First-principles data

HfZrBiSb, (11-20) surface slab, about 10 Å thick, with tin in place of the outermost bismuth by HSE06 → electronic density of states near the Fermi level (within about 0.2 eV) 0.490 states/eV per atom
MoGeSi [P4/nmm], (100) surface, 8.5 Å film by HISS → electronic density of states near the Fermi level (within about 0.2 eV) 0.300 states/eV per atom
WMo [Cmme] by PBEsol → electronic density of states near the Fermi level (within about 0.2 eV) 0.546 states/eV per atom, mean Fermi speed 7.132 10⁵ m/s
ZrAg2In [P4mm], (110) surface, 6.8 Å film by r2SCAN → electronic density of states near the Fermi level (within about 0.2 eV) 0.613 states/eV per atom
TiTa6Nb2 [P-3m1] by BEEF-vdW → electronic density of states near the Fermi level (within about 0.2 eV) 1.496 states/eV per atom
ScHfN2 [P4/mmm], (110)-oriented surface, film thickness 6.7 Å by LDA → electronic density of states near the Fermi level (within about 0.2 eV) 0.212 states/eV per atom
Nb3Al8 [C2/m], (100) surface, 13.8 Å film by vdW-DF2 → electronic density of states near the Fermi level (within about 0.2 eV) 0.392 states/eV per atom
LaAgGa2Al [I-4m2], (100)-oriented surface, film thickness 8.5 Å by PBEsol → electronic density of states near the Fermi level (within about 0.2 eV) 0.521 states/eV per atom
FeRh3Al2 [P4/mmm], (101)-oriented surface, film thickness 11.2 Å by HSE06 → electronic density of states near the Fermi level (within about 0.2 eV) 0.166 states/eV per atom, electron spin polarization in an energy window around EF 1.90 %, largest atomic spin magnetic moment 3.728 μ_B
SrMoF6 [I4/m], (110) surface, 13.0 Å film by PBEsol (remark: doubtful: the average over energy may be far from the value at the Fermi level itself, and can even change the other way) → electronic density of states near the Fermi level (within about 0.2 eV) 0.801 states/eV per atom
CaLa2Pt2 [P4/mbm], (100)-oriented surface, film thickness 7.9 Å by PBEsol → electronic density of states near the Fermi level (within about 0.2 eV) 1.098 states/eV per atom
TiV5Mn4 [P4/mmm] by r2SCAN → electronic density of states near the Fermi level (within about 0.2 eV) 0.486 states/eV per atom
ordered AlP0.5As0.5 [P-6m2], (11-20)-oriented surface, film thickness 10.9 Å by PBEsol (remark: doubtful) → electronic density of states near the Fermi level (within about 0.2 eV) 0.279 states/eV per atom
Ir4CoAl5 [P4/mmm], (110)-oriented surface, film thickness 8.4 Å by LDA → electronic density of states near the Fermi level (within about 0.2 eV) 0.507 states/eV per atom
TaPt4 [I4/m], (110)-oriented surface, film thickness 13.3 Å by r2SCAN → electronic density of states near the Fermi level (within about 0.2 eV) 0.916 states/eV per atom
Y3AlSe2 [Immm] by r²SCAN+rVV10 → electronic density of states near the Fermi level (within about 0.2 eV) 0.205 states/eV per atom